Calculated properties

- hexagonal BaAl(BO3)F2 (No. 190): r²SCAN+rVV10 calculated density 4.55 g/cm³, E_hull (compound itself excluded from the hull) -20 meV/atom, E_coh per atom 6.33 eV/atom
- monoclinic Ti4TaO8 (No. 12): r²SCAN+U+rVV10 calculated density 5.34 g/cm³, E_hull (compound itself excluded from the hull) 161 meV/atom
- B2 RuAl (No. 221): r2SCAN calculated density 8.02 g/cm³, E_hull (compound itself excluded from the hull) -74 meV/atom, E_coh per atom 5.66 eV/atom, Fermi-level density of states 0.77 per eV per atom; vs measured: density 7.95 g/cm³ (B2)
- trigonal MnTi4S8 (No. 164): r²SCAN+rVV10 calculated density 3.51 g/cm³, E_hull (compound itself excluded from the hull) 73 meV/atom, E_coh per atom 5.13 eV/atom, Fermi-level density of states 0.26 per eV per atom
- hexagonal Nd3GaC3 (No. 176): r²SCAN+D4 calculated density 6.71 g/cm³, E_hull (compound itself excluded from the hull) 239 meV/atom
- hexagonal KCrO2 (No. 194): r2SCAN calculated density 4.29 g/cm³, E_hull (compound itself excluded from the hull) -54 meV/atom, E_coh per atom 4.66 eV/atom
- CuCd2AlTe4 (I-42m): r2SCAN calculated density 5.52 g/cm³, E_hull (compound itself excluded from the hull) 15 meV/atom, E_coh per atom 2.82 eV/atom
- orthorhombic Fe2NiB (No. 62): r2SCAN calculated density 7.70 g/cm³, E_hull (compound itself excluded from the hull) 72 meV/atom, E_coh per atom 5.19 eV/atom, Fermi-level density of states 0.50 per eV per atom